r²SCAN predicts that stibiotantalite (TaSbO4) has a mean atoms-in-molecules (AIM) basin volume for Ta of 9.1 Å^3, a mean atoms-in-molecules (AIM) basin volume for Sb of 18.6 Å^3 and a mean atoms-in-molecules (AIM) basin volume for O of 13.4 Å^3.
r²SCAN predicts that Co3 Cu3 Se8 (R-3m) has a mean atoms-in-molecules (AIM) basin volume for Cu of 13.6 Å^3, a mean atoms-in-molecules (AIM) basin volume for Co of 10.2 Å^3 and a mean atoms-in-molecules (AIM) basin volume for Se of 22.6 Å^3.
r2SCAN+U+rVV10 gives C4H14N2O10Te2V2 (P21/c) a mean atoms-in-molecules (AIM) basin volume for N of 13.0 Å^3, a mean atoms-in-molecules (AIM) basin volume for H of 4.4 Å^3, a mean atoms-in-molecules (AIM) basin volume for V of 7.2 Å^3, a mean atoms-in-molecules (AIM) basin volume for C of 8.2 Å^3, a mean atoms-in-molecules (AIM) basin volume for O of 15.6 Å^3 and a mean atoms-in-molecules (AIM) basin volume for Te of 17.6 Å^3.
r²SCAN gives Ga2 Ir7 Y3 (R-3m) a mean atoms-in-molecules (AIM) basin volume for Y of 14.4 Å^3, a mean atoms-in-molecules (AIM) basin volume for Ir of 20.2 Å^3 and a mean atoms-in-molecules (AIM) basin volume for Ga of 12.1 Å^3.
r²SCAN predicts that Au1 Pd2 Sr2 (Immm) has a mean atoms-in-molecules (AIM) basin volume for Sr of 19.4 Å^3, a mean atoms-in-molecules (AIM) basin volume for Pd of 25.9 Å^3 and a mean atoms-in-molecules (AIM) basin volume for Au of 29.7 Å^3.
r²SCAN gives Ge2 La1 Mg2 (I4/mmm) a mean atoms-in-molecules (AIM) basin volume for La of 24.9 Å^3, a mean atoms-in-molecules (AIM) basin volume for Mg of 7.0 Å^3 and a mean atoms-in-molecules (AIM) basin volume for Ge of 36.6 Å^3.
r²SCAN predicts that Ge1 Nb2 Ni3 (P63/mmc) has a mean atoms-in-molecules (AIM) basin volume for Nb of 14.3 Å^3, a mean atoms-in-molecules (AIM) basin volume for Ni of 12.2 Å^3 and a mean atoms-in-molecules (AIM) basin volume for Ge of 14.4 Å^3.
r²SCAN predicts that Na2BaPtH8 (P-3m1) has a mean atoms-in-molecules (AIM) basin volume for Na of 8.9 Å^3, a mean atoms-in-molecules (AIM) basin volume for Ba of 29.4 Å^3, a mean atoms-in-molecules (AIM) basin volume for Pt of 20.0 Å^3 and a mean atoms-in-molecules (AIM) basin volume for H of 11.2 Å^3.
r²SCAN predicts that Chevrel-phase ThMo6S8 has a mean atoms-in-molecules (AIM) basin volume for Th of 21.2 Å^3, a mean atoms-in-molecules (AIM) basin volume for Mo of 13.3 Å^3 and a mean atoms-in-molecules (AIM) basin volume for S of 21.8 Å^3.
r2SCAN+U gives As1 Mn1 O6 Rh1 (P-31c) a mean atoms-in-molecules (AIM) basin volume for Mn of 8.7 Å^3, a mean atoms-in-molecules (AIM) basin volume for Rh of 10.4 Å^3, a mean atoms-in-molecules (AIM) basin volume for As of 5.9 Å^3 and a mean atoms-in-molecules (AIM) basin volume for O of 11.2 Å^3.
r2SCAN+rVV10 predicts that Se1 Si2 (Cmcm) has a mean atoms-in-molecules (AIM) basin volume for Si of 17.1 Å^3 and a mean atoms-in-molecules (AIM) basin volume for Se of 34.3 Å^3.
r²SCAN predicts that Mg6 N1 Si2 (Fm-3m) has a mean atoms-in-molecules (AIM) basin volume for Mg of 6.4 Å^3, a mean atoms-in-molecules (AIM) basin volume for Si of 43.5 Å^3 and a mean atoms-in-molecules (AIM) basin volume for N of 19.3 Å^3.